Computed values

When the removal of one surface atom as GeI4(g) on initially bare Ge(100), with buckled dimers (p(2×2)), after adsorbing 4.7 I per nm² (1.28 nm² cell) is calculated with rev-vdW-DF2//r2SCAN+rVV10 (remark: not checked against measurements; an upper bound), the energy of removal at the most favourable site found, using surface ligands where any are needed is 4.56 eV.
We ran r2SCAN+rVV10 on the removal of one surface atom as AsF3(g) on GaAs(110) slab, initially bare, with F surface coverage of 5.9 atoms per square nanometre (1.35 nm² surface cell) (remark: not checked against measurements; a rebuilt layer, which a real surface needn't reach; an upper bound) and found that its energy of removal at the most favourable site found, using surface ligands where any are needed is 4.57 eV.
When the removal of one surface atom as InI3(g) on InP(110) slab, initially bare, with I surface coverage of 12.2 atoms per square nanometre (1.47 nm² surface cell) is calculated with HSE06//r2SCAN+rVV10 (remark: not checked against measurements; a lower structure may exist; a rebuilt layer, which a real surface needn't reach; an upper bound), the energy of removal at the most favourable site found, using surface ligands where any are needed is -0.15 eV.
When the removal of one surface atom as H2O(g) on fluorinated monoclinic HfO₂(001) with 7.6 bridging F/nm², after adsorption of 5.7 HF/nm² (1.05 nm² surface cell) is calculated with r2SCAN+rVV10 (remark: not checked against measurements; a rebuilt layer, which a real surface needn't reach; an upper bound; the starting surface has a lower form), the energy of removal at the most favourable site found, using surface ligands where any are needed is 1.20 eV.